Simulation summary

cristobalite-type BPO4 in I-4 was studied in HSE06, on the structure from r2SCAN0, of the electrons alone, at long wavelengths, where its refractive index in HSE06 equals 1.571 and its birefringence in HSE06 equals 0.006. Experiment gives BPO4 (I-4) a refractive index of 1.597 (high-cristobalite type, at 589 nm, mean index) and a size of the birefringence of 0.0056 (at 589 nm).
Within r2SCAN, Rh4GeAs3 in Pm is found to have an energy of formation of -0.57 eV/atom.
n = 2 Ruddlesden–Popper Ti2Sr3O7 was studied in r2SCANh, of the electrons alone, at long wavelengths, where its birefringence equals 0.032 and its refractive index equals 2.147.
Zn2SrO3 in Cmc21 (temperature: 300) was studied in r2SCAN, where its lattice thermal conductivity along c at 300 K by the Boltzmann equation in r2SCAN equals 5.44 W/(m K) and its rise in the lattice thermal conductivity in r2SCAN at 300 K with one isotope of each element equals 1.2 %.
The (301) surface plane of Zr2N in P42/mnm was studied in r2SCAN, where its work function equals 3.09 eV.
Within r2SCAN+rVV10, the (101) surface of stannite Cu2HgGeTe4 in I-42m is found to have a surface energy of 0.50 J/m2.
Mo5Nb in Cmmm was studied in r2SCAN+rVV10, where its bulk modulus equals 261 GPa.
Within HSE06, In3AlSb4 in P-43m is found to have a calculated least direct gap of 0.84 eV.
YZr5O12 in P1 was studied in r2SCAN, where its largest longitudinal piezoelectric strain coefficient equals 8.6 pC/N, its largest longitudinal piezoelectric stress coefficient equals 1.00 C/m², its largest transverse coefficient e31,f of a clamped film equals 1.65 C/m², its hydrostatic piezoelectric coefficient equals 1.6 pC/N and its largest piezoelectric shear coefficient equals 18.1 pC/N.
Within r2SCAN, the (010) surface of Ba5Te3I3 in C2/m is found to have a work function of 2.05 eV.
ZnPdZr6 in Pm-3 was studied in r2SCAN, where its density equals 7.26 g/cm³, its energy above competing phases equals 66 meV/atom, its cohesive energy equals 5.17 eV/atom and its states at Fermi level equals 1.27 per eV per atom.
schafarzikite-type MnSb2O4 was studied in r2SCAN+U, where its free path beyond which half of the heat is carried at 300 K by the Boltzmann equation in r2SCAN+U equals 14.1 nm, its share of the heat-carrying phonons' scattering that is by four-phonon collisions at 300 K by the Boltzmann equation in r2SCAN+U equals 21.5 % and its rise in the lattice thermal conductivity in r2SCAN+U at 300 K with one isotope of each element equals 0.69 %.